The Sn–vacancy pair (Sn(Si)–V(Si)) in Si (charge 0, spin 1, about D3d symmetry, nucleus: Si with 4 Si at 2.36 to 2.39 Å, 3.92 Å from the atom with the most spin, mean of 6 alike) was studied in HSE06 (remark: the ground state is unsure; the isotropic part lacks core polarization), where its weakest principal silicon-29 hyperfine coupling equals -2.98 MHz, its ²⁹Si hyperfine parameter A2 (principal values ordered by magnitude) equals -3.06 MHz and its largest-magnitude principal component of A(²⁹Si) equals -5.85 MHz.